When a tin-on-antimony substitution (site 1 of 3) in Al₆P₂AsSb₃ (P3m1, no. 156) (1 out of 12) is calculated with PBEsol, the substitution energy E_sub is 0.86 eV.
When Y₂ScRh₃ (P4/mmm, no. 123) is calculated with PET-MAD-S 1.6 (machine-learned potential), the volume is 18.8 Å3/atom.
When TiPdCuIn (F4̄3m, no. 216) is calculated with PBEsol, the electronic density of states near the Fermi level (within about 0.2 eV) is 0.505 states/eV per atom, the Fermi-surface average of vF is 3.331 10⁵ m/s, the Voigt–Reuss–Hill shear modulus is 36.31 GPa, the Young's modulus (Voigt–Reuss–Hill average) is 100.8 GPa, the C11 is 162.6 GPa and the C12 is 143.9 GPa.
When an ultrathin sheet of ScInS₃ (P2₁/m, no. 11) (2-layer slab) is calculated with HSE06+D3, the VBM depth below vacuum is 7.10 eV.
When the neutral zirconium vacancy (site 3 of 3) in Zr₃Ta₂AlC₂ (P3m1, no. 156) (periodic cell with 32 atoms) is calculated with HSE06, the electronic density of states near the Fermi level (within about 0.4 eV) is 0.473 states/eV per atom.
We ran LDA on an aluminum-on-indium substitution in In₂Ga₄As₃Sb₃ (P31m, no. 157) (1 out of 6) and found that its theoretical energy separation between the highest filled and lowest empty states is 0.000 eV.
When Ga4SeS3 (Cm) is calculated with HSE06+D3(BJ) (remark: doubtful), the me* is 0.39 m₀.
When the (112̄0) Cs₂AgAuTe₂ surface (P6̄m2, no. 187) (4.7 Å thick film) is calculated with r²SCAN, the VBM depth below vacuum is 3.81 eV.
When a neutral H interstitial in Pd4Au2Ag (P1) (28-atom cell) is calculated with HSE06, the electronic density of states near the Fermi level (within about 0.4 eV) is 0.525 states/eV per atom.
When a gold-on-platinum substitution in PtNiGe₂ (P2₁/m, no. 11) (12.5% Au substitution) is calculated with PBEsol, the electronic density of states near the Fermi level (within about 0.4 eV) is 0.350 states/eV per atom.
When a mercury-on-indium substitution in In₂Si₂O₇ (Fd3̄m, no. 227) (1 out of 8) is calculated with PBEsol+D3(BJ), the theoretical largest gap near EF is 1.661 eV and the theoretical energy separation between the highest filled and lowest empty states is 0.000 eV.
When ZnSiO3 (high-pressure P21/c clinopyroxene) is measured, the bulk modulus is 68 GPa (high-pressure phase, K0 referred to zero pressure). We ran MACE-MPA-0+D3(BJ) (machine-learned potential) on ZnSiO₃ (R3m, no. 160) and found that its B0 is 192 GPa.
We ran LDA on a tin-on-antimony substitution in a sheet of Cu₂Sb₂S₅ (1 out of 8) (remark: doubtful: the cells may differ in a second way, such as a distortion that only some of them made, so their differences needn't come from the stated change) and found that its electronic density of states near the Fermi level (within about 0.4 eV) is 0.519 states/eV per atom.
When ZrTiPd (P4/mmm, no. 123) is calculated with PBEsol, the volume is 17.5 Å3/atom.
We ran PET-OMat-S (machine-learned potential) on LaYSc₂Zn₂In₂ (P4̄m2, no. 115) (remark: doubtful: the cell and its end members may not have kept one structure) and found that its enthalpy of mixing ΔH_mix from the P42/mmc end members YScZnIn and LaScZnIn is -4.233 meV per atom.
When the (101̄0) La₄AuAg₂Ga surface (R3̄m, no. 166) (4.6 Å thick film) is calculated with r²SCAN (remark: doubtful), the electronic density of states near the Fermi level (within about 0.2 eV) is 1.117 states/eV per atom.
When SnGePbSi5 (Cm) is calculated with PET-OMAD-S (machine-learned potential), the B0 is 65 GPa.
When the (100) BaPd₂P₄ surface (I4/mmm, no. 139) (3.4 Å thick film) is calculated with PBEsol, the surface energy γ is 0.89 J/m2.
When a ruthenium-on-tin substitution in fluorite-type PtSn₂ (1 out of 16) is calculated with r²SCAN+rVV10+SOC, the electronic density of states near the Fermi level (within about 0.4 eV) is 0.418 states/eV per atom.
We ran r²SCAN on the neutral niobium vacancy (5-fold site) in Hf₂Nb₂CN₂ (Imm2, no. 44) (35-atom supercell, elemental reference states) and found that its defect formation enthalpy ΔHf is 3.67 eV.
When BeZn4S5 (R3m) is calculated with GAM (remark: doubtful: it includes the strain energy of another functional's geometry), the E_form is -0.60 eV/atom.
When Al₂Si₂S₅O (Cm, no. 8) is calculated with HSE06, the theoretical electronic band gap is 2.89 eV.
When the (110) WCr₃ surface (Fm3̄m, no. 225) (8.2 Å thick film) is calculated with r²SCAN, the electronic density of states near the Fermi level (within about 0.2 eV) is 0.958 states/eV per atom.
When the (101) Ag₂Al surface (P4/nmm, no. 129) (11.1 Å thick film) is calculated with r²SCAN, the average nearest-neighbour interatomic distance is 2.783 Å, the film thickness t from the outermost nuclear positions is 10.08 Å and the separation of the closest pair of atoms is 2.749 Å.
We ran r²SCAN on a cadmium-on-aluminum substitution in Ga₅AlP₂Sb₄ (P3m1, no. 156) (1 out of 4) (remark: doubtful: the moment doesn't fit the electron count, so bands are partly filled on this k-mesh) and found that its M_tot per cell is 0.777 μB and its maximum spin magnetic moment on a single atom is 0.080 μB.
When the (110) surface of RuCuZn2 (Fm-3m) (8.3 Å film) is calculated with r²SCAN, the work function φ is 4.64 eV.
When a boron-on-mercury substitution in cinnabar-type HgSe (1 out of 12) is calculated with PBEsol, the substitution energy E_sub is 1.48 eV.
When Pb₃Se₂S (Cmcm, no. 63) is calculated with PBEsol, the polycrystalline shear wave velocity is 1.718 km/s and the Debye temperature ΘD from the average sound velocity is 188.8 K.
We ran PBEsol on the neutral oxygen vacancy (site 1 of 2) in TaO₂F (Imma, no. 74) (32-atom supercell, elemental reference states) (remark: doubtful: the cell isn't fully relaxed) and found that its defect formation enthalpy ΔHf is 6.03 eV.
We ran AM05 on the neutral arsenic vacancy (site 4 of 4) in In₅AlP₂As₄ (P3m1, no. 156) (periodic cell with 48 atoms) (remark: doubtful: the moment doesn't fit the electron count, so bands are partly filled on this k-mesh) and found that its theoretical energy separation between the highest filled and lowest empty states is 0.000 eV.
When the neutral nickel vacancy (5-fold site) in SrNi₂Sb₂ (P4/nmm, no. 129) (periodic cell with 30 atoms) is calculated with r²SCAN+rVV10, the electronic density of states near the Fermi level (within about 0.4 eV) is 0.550 states/eV per atom.
We ran PET-OMat-S (machine-learned potential) on Ba₄Ni₇PtP₁₂ (P1̄, no. 2) and found that its polycrystalline shear wave velocity is 2.603 km/s and its Debye temperature ΘD from the average sound velocity is 316.5 K.